| crystal | space group | theory | result |
|---|---|---|---|
| Fe2H3P3O9 | P6_3/m | r²SCAN+U | E(VB) − E(VB−1) in the spin channel of the valence-band maximum 0.00 eV |
| Tc2Ra3O8 | R-3m | r2SCAN | E(VB) − E(VB−1) in the spin channel of the valence-band maximum 0.00 eV |
| ZnMn3O6 | P21/c | r²SCAN+U | E(VB) − E(VB−1) in the spin channel of the valence-band maximum 0.00 eV |
| V4Si4O13 | P-1 | r²SCAN+U | E(VB) − E(VB−1) in the spin channel of the valence-band maximum 0.13 eV |
| PuCa2KBr8 | P2/m | r²SCAN+rVV10 | E(VB) − E(VB−1) in the spin channel of the valence-band maximum 0.04 eV; separation of the valence-band edges of the two spin channels 1.18 eV |
| Ru3ZrBa4O12 | R-3m | r2SCAN | E(VB) − E(VB−1) in the spin channel of the valence-band maximum 0.00 eV |
| AuCs2I4 | P4/mmm | r²SCAN+rVV10 | E(VB) − E(VB−1) in the spin channel of the valence-band maximum 1.18 eV |
| Y2MgRhO6 | P21/c | r2SCAN | E(VB) − E(VB−1) in the spin channel of the valence-band maximum 0.00 eV |